{"compound": "MgAg2SnS4", "space_group": "P-42m", "method": "DFT-PBEsol", "C13 [GPa]": 54.39, "C33 [GPa]": 74.42, "C44 [GPa]": 22.44, "Hill-averaged Poisson ratio": 0.382, "v_L (polycrystal) [km s⁻¹]": 4.333, "transverse sound velocity v_t of the polycrystalline aggregate [km s⁻¹]": 1.896}
{"compound": "MgO4S", "space_group": "F-43m", "method": "r2SCAN+D4", "calculated bandgap [eV]": 6.09}
{"compound": "intermetallic IrCoCuAl", "space_group": "F-43m", "method": "DFT (r2SCAN)", "net magnetic moment μ [μ_B/atom]": 0.36}
{"compound": "intermetallic Ca2Pt2Cd", "space_group": "Immm", "method": "DFT-PBEsol", "average volume per atom [Å3/atom]": 21.7}
{"compound": "BiLu2N", "space_group": "P4/nmm", "method": "DFT-PBEsol", "C44 [GPa]": 20.99, "Hill-averaged Poisson ratio": 0.356}
{"compound": "molybdenum tungsten germanide (MoWGe4)", "space_group": "Cmmm", "method": "DFT (LDA)", "average volume per atom [Å3/atom]": 14.7}
{"compound": "intermetallic V5Pt", "space_group": "Cmmm", "method": "MACE-MPA-0 (machine-learned potential)", "bulk modulus [GPa]": 215}
{"compound": "lead cadmium sulfide (Pb2CdS3)", "space_group": "Immm", "method": "rVV10+SOC", "average volume per atom [Å3/atom]": 25.2}
{"compound": "magnesium aluminum tantalum oxide (Mg2AlTaO6)", "space_group": "Fm-3m", "method": "DFT (r2SCAN)", "lowest zone-centre optic mode frequency (negative when imaginary) [cm^-1]": -321.1, "orientationally averaged electronic relative permittivity ε_r,∞": 3.977, "direction-averaged n(0)": 1.994, "extraordinary minus ordinary refractive index": 0.000}
{"compound": "Ge8Pb3Sn", "space_group": "Pmm2", "system": "at a pressure of 1.5 GPa", "method": "DFT (r2SCAN)", "average volume per atom [Å3/atom]": 27.4}
{"compound": "Ge2BiSbSe5", "space_group": "R3m", "method": "optB86b-vdW", "average volume per atom [Å3/atom]": 26.2}
{"compound": "Sc2S3", "space_group": "R-3", "system": "at 1.5 GPa", "method": "DFT (r2SCAN)", "volume change [%]": -2.142}
{"compound": "AlB3P2Sb2", "space_group": "Cmm2", "system": "at a pressure of 3 GPa", "method": "DFT (r2SCAN)", "longest P–neighbour distance in the first coordination sphere [angstrom]": 2.270, "volume change [%]": -2.723}
{"compound": "intermetallic Zr2RuZn", "space_group": "P4/mmm", "method": "DFT (r2SCAN)", "N(E) within ~0.2 eV of E_F [states/eV per atom]": 0.391, "directionally averaged bare plasma frequency [eV]": 3.275, "free-carrier plasma energy in the ab plane [eV]": 3.274, "c-axis Drude plasma frequency [eV]": 3.277, "direction-averaged resistivity scaling figure of merit (ρ_0λ) [10⁻¹⁶ Ω m²]": 22.76, "ρλ perpendicular to the c-axis [10⁻¹⁶ Ω m²]": 24.28}
{"compound": "ClFrI2K2", "space_group": "Cm", "method": "TM", "remark": "doubtful", "hole conductivity effective mass (directional harmonic mean) [m_0]": 1.721}
{"compound": "Ca2Co3Cu3La3Li", "space_group": "C2", "method": "hybrid DFT (HSE06)", "calculated bandgap [eV]": 0.00}
{"compound": "Sc3Zn2Ga", "space_group": "P-3m1", "method": "BLYP", "N(E) within ~0.2 eV of E_F [states/eV per atom]": 0.831}
{"compound": "gold aluminum sulfide (AuAlS2)", "space_group": "Ibam", "method": "rev-vdW-DF2", "calculated bandgap [eV]": 1.38}
{"compound": "potassium bismuth fluoride (K2BiF6)", "space_group": "P-3m1", "method": "hybrid DFT (HSE06)", "formation energy per atom [eV atom⁻¹]": -2.43}
{"compound": "BiGeTe3", "space_group": "R-3", "system": "ε = +4.5% along [1-100], all other strain components zero", "method": "PET-OMat-S+D3(BJ) (machine-learned potential)", "lowest zone-centre optic mode frequency (negative when imaginary) [cm^-1]": 24.73}
{"compound": "chalcopyrite CuAlS2", "space_group": "I-42d", "system": "+3% biaxial strain in the (110) plane, other dimensions held", "method": "DFT (r2SCAN)", "calculated bandgap [eV]": 1.94, "measured": "unstrained CuAlS2 (chalcopyrite, I-42d): band gap 3.5 eV (direct)"}
{"compound": "intermetallic Ti4PdAg", "space_group": "Cmmm", "method": "DFT (r2SCAN)", "calculated bandgap [eV]": 0.00}
{"compound": "intermetallic TaNbCu3Ti3", "space_group": "P4mm", "method": "DFT-PBEsol", "bulk modulus [GPa]": 154}
{"compound": "GaOPS3", "space_group": "P1", "system": "-1.2% strain applied along the [001] axis", "method": "DFT (LDA)", "calculated lowest direct band-gap energy E_dir [eV]": 2.914}